Compound & Case & Functional & Remark & Result \\
\hline
amorphous phase of In-Ga-Zn-O with 2:3:1 cation stoichiometry & In atom (bonded to 4 O; 3.83 Å from the defect) at interstitial H (charge -1; as a hydroxyl; nearest metals Ga at 2.3 Å, Zn at 2.5 Å, Zn at 2.8 Å, Ga at 2.9 Å and In at 2.9 Å) & r2SCAN & such values missed their lab check, which had only other elements; a learned potential made the glass; it may ionize in a larger cell; metals trap two of the electrons, and in HSE06 such forms are almost never as stable as charge +1; the sign means little, as η is near 1 & ¹¹⁵In quadrupolar coupling constant C_Q -116 MHz; quadrupolar asymmetry 0.93 \\
amorphous phase of In-Ga-Zn-O with 10:1:1 cation stoichiometry & In atom (bonded to 5 O; 3.44 Å from the defect) at an O vacancy holding one H (charge +1; as H on metal; the missing O was bonded to 3 In and 1 Ga; nearest metals Ga at 1.8 Å, In at 2.2 Å, In at 2.5 Å, In at 2.8 Å and In at 3.6 Å) & HSE06 on r²SCAN geometries & such values missed their lab check, which had only other elements; a learned potential made the glass; the structure isn't a minimum in HSE06 & ¹¹⁵In quadrupolar coupling constant C_Q 180 MHz \\
amorphous In-Ga-Zn oxide (In:Ga:Zn = 3:1:1) & In atom (bonded to 6 O; 2.67 Å from the defect) at interstitial H (charge -1; as a hydroxyl; nearest metals Ga at 2.5 Å, In at 2.7 Å, Ga at 2.7 Å, In at 2.9 Å and Ga at 3.1 Å) & r2SCAN & such values missed their lab check, which had only other elements; a learned potential made the glass; it may ionize in a larger cell; metals trap two of the electrons, and in HSE06 such forms are almost never as stable as charge +1; includes a lasting rearrangement of the glass & ¹¹⁵In quadrupolar coupling constant C_Q 154 MHz; quadrupolar asymmetry 0.06 \\
amorphous phase of In-Ga-Zn-O with 3:2:1 cation stoichiometry & In atom (neighbours O at 2.13, 2.15, 2.16, 2.20 and 2.22 Å; H at 1.88 Å; nearest metal Ga at 3.08 Å; 1.88 Å from the defect) at an O vacancy holding two H (charge +2; as one H on metal and a hydroxyl; the missing O was bonded to 2 In and 1 Ga; nearest metals In at 2.0 Å, In at 2.1 Å, Ga at 2.8 Å, Ga at 3.0 Å and Ga at 3.4 Å) & r2SCAN & such values missed their lab check, which had only other elements; a learned potential made the glass; the sign means little, as η is near 1 & ¹¹⁵In quadrupolar coupling constant C_Q 114 MHz; quadrupolar asymmetry 0.92 \\
amorphous In-Ga oxide (In:Ga = 3:1) & In atom (bonded to 5 O; 2.86 Å from the defect) at interstitial H (charge +1; as a hydroxyl; nearest metals In at 2.6 Å, Ga at 2.6 Å, Ga at 2.7 Å, In at 2.9 Å and In at 2.9 Å) & HSE06 on r²SCAN geometries & such values missed their lab check, which had only other elements; a learned potential made the glass & ¹¹⁵In quadrupolar coupling constant C_Q 155 MHz \\
a-In$_2$O$_3$ & In atom (bonded to 6 O at 2.06 to 2.29 Å), defect-free quenched configuration #6 & r²SCAN with semicore states & such values missed their lab check, which had only other elements; a learned potential made the glass & ¹¹⁵In quadrupolar coupling constant C_Q 161 MHz \\
indium gallium oxide (amorphous, 1 In per 1 Ga) & In atom (bonded to 6 O; 2.77 Å from the defect) at interstitial H (charge -1; as H on metal; nearest metals Ga at 1.5 Å, In at 2.0 Å, In at 2.8 Å, Ga at 3.1 Å and In at 3.5 Å) & r2SCAN & such values missed their lab check, which had only other elements; a learned potential made the glass; usually not the lowest form at this charge & ¹¹⁵In quadrupolar coupling constant C_Q -97 MHz; quadrupolar asymmetry 0.13 \\
amorphous phase of In-Ga-Zn-O with 1:1:4 cation stoichiometry & In atom (with a share of the trapped electrons; neighbours O at 2.06, 2.09 and 2.13 Å; nearest metal Zn at 2.76 Å; 1.78 Å from the defect) at an O vacancy (charge 0; the missing O was bonded to 1 In and 2 Zn; nearest metals Zn at 1.6 Å, Zn at 1.7 Å, In at 1.8 Å, Zn at 2.8 Å and In at 3.0 Å) & LAK on r²SCAN geometries & such values missed their lab check, which had only other elements; a learned potential made the glass; the sign means little, as η is near 1 & ¹¹⁵In quadrupolar coupling constant C_Q -165 MHz; quadrupolar asymmetry 0.87 \\